DFT results

PBE0-D3(BJ)/SMD//B3LYP-D4 with 12 explicit outer waters gives the displacement of one H2O from [Au(NO3)(H2O)3]²⁺(aq) by NO3⁻(aq) to form [Au(NO3)2(H2O)2]⁺(aq) (ligand, in any protonation state: nitrate) (remark: the same calculation in ωB97M-V/SMD missed its lab check; the method's mean absolute error on like measurements is 3.3 log units) a base-10 logarithm of the binding constant K at 25 °C of -0.2.